Simulation summary

Within DFT-LDA, rutile-type TiO<sub>2</sub> with 1 substitutional Dy on the Ti sublattice and 1 interstitial H per 8-formula-unit cell (most stable ordering identified (P1), optimized at zero stress, undistorted rutile axes labeled so that a ≤ b) (remark: not checked against measurements; undoped rutile TiO2 comes out much too soft; includes local shifts around the defects) is found to have a mean Ti polar displacement along the a axis of 0.068 angstrom, a mean polar off-centring of titanium along the b axis of 0.043 angstrom, a site-averaged Ti polar displacement δ<sub>c</sub> of 0.010 angstrom and a P<sub>ionic</sub> from formal oxidation states of 14.8 μC cm⁻². perovskite CaTiO3 with 4 La for Ca and 4 Al for Ti in 8 formula units (one quasi-random cell, stress-free, space group P1, pseudocubic axes a ≤ b ≤ c) was studied in GGA-PBEsol (remark: not checked against measurements; the perovskite cell's tilts and polarity may come from its cation order; includes local shifts around the defects), where its mean Ti polar displacement along the a axis equals 0.000 angstrom, its mean polar off-centring of titanium along the b axis equals 0.025 angstrom and its site-averaged Ti polar displacement δ<sub>c</sub> equals 0.016 angstrom. TiO<sub>2</sub> in the rutile structure with Sc on 1 of the Ti sites and Cl on 1 of the O sites in 8 formula units (lowest-energy configuration found, relaxed to zero stress, space group Cm, parent rutile axes with a ≤ b) was studied in DFT-LDA (remark: not checked against measurements; undoped rutile TiO2 comes out much too soft; includes local shifts around the defects), where its mean Ti polar displacement along the a axis equals 0.076 angstrom, its mean polar off-centring of titanium along the b axis equals 0.046 angstrom and its site-averaged Ti polar displacement δ<sub>c</sub> equals 0.000 angstrom. a rutile cell of 8 TiO<sub>2</sub> formula units in which 1 Zn and 2 Sb occupy Ti sites (lowest-energy configuration found, zero stress, space group Imm2, ideal rutile axes a ≤ b) was studied in r2SCAN+rVV10 (remark: not checked against measurements; undoped rutile TiO2 comes out much too soft; includes local shifts around the defects), where its mean Ti polar displacement along the a axis equals 0.000 angstrom, its mean polar off-centring of titanium along the b axis equals 0.000 angstrom and its site-averaged Ti polar displacement δ<sub>c</sub> equals 0.033 angstrom.